Calculated properties

| Formula | Space group | Functional | Remark | Result |
|---|---|---|---|---|
| CaLaTe2 | R-3m, rhombohedral | r2SCAN+rVV10 | - | interband part of Im ε(ω) at a photon energy of 3 eV 3.3; interband part of Im ε(ω) at a photon energy of 5 eV 7.6 |
| Sr5Mn3O12F | P63/m, hexagonal | r2SCAN+U | - | elastic tensor component C11 123 GPa; elastic tensor component C12 51.8 GPa; elastic tensor component C13 50.9 GPa; elastic tensor component C33 147 GPa; elastic tensor component C44 31.1 GPa |
| Hf4VZn3 | P4/mmm, tetragonal | r²SCAN | metallic, and in good metals electrons carry most of the heat | K/G 2.16; speed of sound (longitudinal) 4.26 km/s; shear wave velocity 2.28 km/s; average acoustic velocity 2.54 km/s; θ_D 289 K; theoretical minimum κ_L 0.72 W m-1 K-1 |
| ZrFeAs | Pnma, orthorhombic | r²SCAN | - | cell volume per atom 16 A^3/atom |
| BaPdInGa | R3m, rhombohedral | r²SCAN | - | mean Ba Bader volume 30.8 Å^3; mean Pd Bader volume 25.4 Å^3; mean In Bader volume 30.1 Å^3; mean Ga Bader volume 21.7 Å^3 |
| La2Mn2Zn15 | R-3m, rhombohedral | r²SCAN | - | calculated energy gap 0.0 eV |
| La2Ru2Al3 | C2/m, monoclinic | r²SCAN | - | density of states at the Fermi level 0.55 per eV per atom |
| InGe2NbO8 | I-4m2 | r²SCAN | - | elastic tensor component C11 365 GPa; elastic tensor component C12 94.1 GPa; elastic tensor component C13 149 GPa; elastic tensor component C33 445 GPa; elastic tensor component C44 76.1 GPa; elastic tensor component C66 41.7 GPa |
| HfSn(BO3)2 | R-3, rhombohedral | r²SCAN | - | number of 2p electrons per boron atom in filled states 1.0; normalized first moment of the occupied B 2p projected density of states about the VBM -5.54 eV; number of 2p electrons per oxygen atom in filled states 4.9; normalized first moment of the occupied O 2p projected density of states about the VBM -3.86 eV |
| Sc6NiGa5 | Cmmm, orthorhombic | r²SCAN | - | Ni-site V_zz 2.65 ×10²¹ V/m²; Ni quadrupolar asymmetry parameter η_Q 0.39; magnitude of the Ni quadrupole coupling constant 10.4 MHz; highest pure quadrupole resonance frequency of nickel 5.32 MHz |
| Zr8C3N3S2 | P-3m1, trigonal | r²SCAN | - | cell volume per atom 14 A^3/atom |
| γ-calcium metaphosphate | - | r²SCAN | - | elastic tensor component C44 38.9 GPa; elastic tensor component C55 39.0 GPa; elastic tensor component C66 35.6 GPa; elastic tensor component C15 6.2 GPa; elastic tensor component C25 2.1 GPa; elastic tensor component C35 13.4 GPa |
| C15H12O7 | P-1, triclinic | r2SCAN+rVV10 shifted to the HSE06 gap | - | index of refraction at 35° to the b-axis for a wavelength of 589 nm 1.57; 589 nm refractive index for polarization 15° off the c-axis 1.80; 589 nm index of refraction with vibration direction approximately normal to (100) 1.95 |
| PdSe2Cl2 | C2/m, monoclinic | r2SCAN+rVV10 shifted to the HSE06 gap | - | calculated offset of the absorption onset above the band gap 0.10 eV; direct absorption edge (α = 10 μm⁻¹) 1.03 eV; direct-transition absorption coefficient α(589 nm) 49 per μm; ideal solar cell efficiency for a 0.5 μm thick absorber with direct absorption only 17.0 % |
| Cs2Te5 | Cmcm, orthorhombic | r2SCAN+rVV10 | - | K/G 2.14; speed of sound (longitudinal) 2.33 km/s; shear wave velocity 1.25 km/s; average acoustic velocity 1.40 km/s; θ_D 120 K; theoretical minimum κ_L 0.22 W m-1 K-1 |
| Pb2(Se2)(SeH)2 | P1, triclinic | r2SCAN+rVV10 | - | energy above hull (E_hull) 54 meV atom⁻¹; cohesive energy (E_coh) 3.00 eV/atom; density ρ 6.11 g cm⁻³; DFT+SOC formation energy -0.234 eV/atom |